Formula & Symmetry & System & Method & Result \\
\hline
Al₄AuBa₂In₃ & P4̄m2, No. 115 & - & HSE06 hybrid DFT & average DOS within approximately ±0.4 eV of the Fermi level 0.286 states/eV per atom \\
Ag₂CoCu & Cm, No. 8 & - & r2SCAN meta-GGA & average DOS within approximately ±0.4 eV of the Fermi level 0.482 states/eV per atom; spin polarization near the Fermi level -43.43 %; maximum local spin moment 2.055 μB \\
B2 CoGa & Pm-3m & Ag substituting for Ga, 1 in 16 & DFT (PBEsol) & average DOS within approximately ±0.4 eV of the Fermi level 0.595 states/eV per atom \\
Sr5Ge3 & I4/mcm & Ga substituting for Ge (8-fold site), 1 in 12 & TASK & average DOS within approximately ±0.4 eV of the Fermi level 0.471 states/eV per atom \\
La2Ir3ZnGe4 & C222 & neutral La vacancy, 30-atom cell & HSE06 hybrid DFT & average DOS within approximately ±0.4 eV of the Fermi level 0.407 states/eV per atom \\
Ba₂GeIrPt & P4/nmm, No. 129 & neutral vacant Ir site, 30-atom supercell & HSE06 hybrid DFT & average DOS within approximately ±0.4 eV of the Fermi level 0.335 states/eV per atom \\
La3Pd & Cmcm & neutral Pd vacancy, 24-atom cell & OFR2 & average DOS within approximately ±0.4 eV of the Fermi level 1.432 states/eV per atom \\
ScSe₂Y & P3̄m1, No. 164 & neutral Sc-on-Se antisite defect, 36-atom supercell & DFT (PBEsol) & average DOS within approximately ±0.4 eV of the Fermi level 0.704 states/eV per atom \\
Cu₄In₂MgTi & P4/mmm, No. 123 & substitutional Pt impurity at the Cu site, 1 out of 16 & r2SCAN meta-GGA & average DOS within approximately ±0.4 eV of the Fermi level 0.338 states/eV per atom \\
6R-S₂Ta & - & substitutional Mn impurity at the Ta site (site 1 of 2), 1 out of 8 & DFT (PBEsol) & average DOS within approximately ±0.4 eV of the Fermi level 0.542 states/eV per atom; maximum local spin moment 3.502 μB \\
As₃Ti₅ & P6₃/mcm, No. 193 & neutral vacant Ti site (5-fold site), 32-atom supercell & HISS & average DOS within approximately ±0.4 eV of the Fermi level 0.468 states/eV per atom \\
Sb₂TaZr₅ & C2/c, No. 15 & - & r2SCAN meta-GGA & average DOS within approximately ±0.4 eV of the Fermi level 0.778 states/eV per atom \\